Simulation summary

HISS run on Ba₃ScNb₂O₉ [P3̄m1, #164] finished: density of states within about 0.4 eV of the Fermi energy = 0.198 states/eV per atom
GGA-PBEsol run on stannite copper zinc tin sulfide, Hg-for-Cu substitution (Hg_Cu), 1 out of 8 finished: substitution energy = 1.19 eV